[r²SCAN+D3(BJ)-ATM] rutile GeO2 (P42/mnm), Ta substituting for Ge, 1 in 8: substitution energy = -2.17 eV